First-principles data

KIn4I5 (space group I4/m) / r2SCAN+rVV10 / electron effective mass m*: 0.34 mₑ
Cd3PbS4 (space group #8) / DFT (PBEsol) / VRH shear modulus G: 12.39 GPa / VRH Young's modulus: 33.52 GPa / Poisson's ratio (Voigt–Reuss–Hill average): 0.352 / aggregate compressional wave velocity V_P: 3.129 km/s / v_t (polycrystal): 1.494 km/s
Cd2AsI (space group I-42d), at 2 GPa / optB88-vdW / atomic volume: 33 Å^3/atom
AlIn3SbP3 (space group #6) / DFT (PBEsol) / compression modulus: 61 GPa